formula & space group & system & method & remark & result \\
\hline
N2S3Cl2 & - & bromine substitutional on sulfur (Br_{S}) (site 3 of 3) in a sheet, 1-in-15 replacement & r2SCAN meta-GGA & - & net spin moment of the cell 1 μB; largest spin moment on one atom 0.164 μB \\
monoclinic InGaAlAs3 & #5 & neutral gallium-on-arsenic antisite (Ga_{As}) (next to 2 Al, 1 Ga and 1 In), 36-atom supercell & PBEsol+D3(BJ) & doubtful: the moment doesn't fit the electron count, so bands are partly filled on this k-mesh & net spin moment of the cell 0.667 μB; largest spin moment on one atom 0.070 μB \\
cubic Rb2TiF6 & Fm-3m & neutral Ti vacancy, 36-atom cell & TASK & - & net spin moment of the cell 2 μB; largest spin moment on one atom 0.670 μB \\
chalcopyrite AgAlTe2 & - & bismuth substitutional on tellurium (Bi_{Te}), 1-in-16 replacement & GGA-PBEsol & doubtful & net spin moment of the cell 0.102 μB; largest spin moment on one atom 0.023 μB \\
tetragonal K2NiBr5 & #107 & tellurium substitutional on bromine (Te_{Br}) (5-fold site), 1-in-20 replacement & r2SCAN meta-GGA & - & net spin moment of the cell 3 μB; largest spin moment on one atom 1.069 μB \\
rhombohedral SrLa2Ni9 & #166 & neutral nickel vacancy (V_{Ni}) (site 2 of 3), 36-atom supercell & GGA-PBEsol & doubtful & net spin moment of the cell 1.643 μB \\
M-type LuTaO4 & C2/c & Zn substituting for Ta, 1 in 4 & r2SCAN meta-GGA & - & net spin moment of the cell 3 μB; largest spin moment on one atom 0.774 μB \\
trigonal BaZrAs2O8 & #147 & tin substitutional on arsenic (Sn_{As}), 1-in-6 replacement & HLE17 & - & net spin moment of the cell 0.997 μB; largest spin moment on one atom 0.735 μB \\
monoclinic SrGeN2 & #14 & neutral lithium at an interstitial site (Li_{i}), 32-atom supercell & DFT-LDA & doubtful: the moment doesn't fit the electron count, so bands are partly filled on this k-mesh & net spin moment of the cell 0.888 μB; largest spin moment on one atom 0.175 μB \\
monoclinic RbAgZnSe2 & #12 & nickel substitutional on silver (Ni_{Ag}), 1-in-6 replacement & r2SCAN meta-GGA & - & net spin moment of the cell 1 μB; largest spin moment on one atom 0.915 μB \\
sinoite (Si2N2O) & - & niobium substitutional on silicon (Nb_{Si}), 1-in-16 replacement & GGA-PBEsol & - & net spin moment of the cell 1 μB \\
rhombohedral Ca2BiSbO6 & #146 & neutral calcium-on-antimony antisite (Ca_{Sb}), 40-atom supercell & GGA-PBEsol & - & net spin moment of the cell 3 μB; largest spin moment on one atom 0.286 μB \\
ZnGeO3 ilmenite & - & gold substitutional on zinc (Au_{Zn}), 1-in-8 replacement & SOGGA & - & net spin moment of the cell 0.998 μB; largest spin moment on one atom 0.505 μB \\
fergusonite YTaO4 & #15 & carbon substitutional on oxygen (C_{O}) (3-fold site), 3.12% C doping & r2SCAN+rVV10 & - & net spin moment of the cell 2 μB; largest spin moment on one atom 1.027 μB \\
rhombohedral ordered Na0.8Li0.2I & #166 & neutral iodine vacancy (V_{I}) (site 3 of 3), 30-atom supercell & DFT-LDA & doubtful: the moment doesn't fit the electron count, so bands are partly filled on this k-mesh & net spin moment of the cell 0.875 μB; largest spin moment on one atom 0.014 μB \\
CoSO4 & Pnma & neutral O vacancy (1-fold site), 48-atom cell & r2SCAN meta-GGA & not the ground state & net spin moment of the cell 24 μB; largest spin moment on one atom 2.648 μB \\
alpha-PbO2-type SnO2 & Pbcn & Ir substituting for Sn, 1 in 8 & GGA-PBEsol & - & net spin moment of the cell 1.001 μB; largest spin moment on one atom 0.497 μB \\
monoclinic ordered Ge0.625Si0.375 & #6 & manganese substitutional on silicon (Mn_{Si}) (site 2 of 3), 1-in-24 replacement & GGA-PBEsol & doubtful: the moment doesn't fit the electron count, so bands are partly filled on this k-mesh & net spin moment of the cell 3.5 μB; largest spin moment on one atom 3.300 μB \\
tetragonal In4NAs3 & #115 & neutral nitrogen self-interstitial (N_{i}), 32-atom supercell & GGA-PBEsol & doubtful & net spin moment of the cell 0.185 μB; largest spin moment on one atom 0.043 μB \\
beta-CuCNS & #186 & palladium substitutional on copper (Pd_{Cu}), 1-in-8 replacement & TASK & doubtful: the moment doesn't fit the electron count, so bands are partly filled on this k-mesh & net spin moment of the cell 0.502 μB; largest spin moment on one atom 0.212 μB \\
monoclinic LiFeAs2O7 & #5 & silicon substitutional on arsenic (Si_{As}), 1-in-6 replacement & r2SCAN meta-GGA & - & net spin moment of the cell 14 μB; largest spin moment on one atom 4.117 μB \\
Cd8SeTe7 & P3m1 & Bi substituting for Te (site 1 of 7), 1 in 21 & r2SCAN+D4 & doubtful: the moment doesn't fit the electron count, so bands are partly filled on this k-mesh & net spin moment of the cell 0.556 μB; largest spin moment on one atom 0.147 μB \\
trigonal Ca2Bi2Se5 & #164 & arsenic substitutional on selenium (As_{Se}) (next to 3 Bi), 5% As doping & rVV10 & doubtful: the moment doesn't fit the electron count, so bands are partly filled on this k-mesh & net spin moment of the cell 0.553 μB; largest spin moment on one atom 0.130 μB \\
orthorhombic KNaPtTe2 & #36 & chlorine substitutional on tellurium (Cl_{Te}) (7-fold site), 1-in-12 replacement & GGA-PBEsol & - & net spin moment of the cell 0.994 μB; largest spin moment on one atom 0.168 μB \\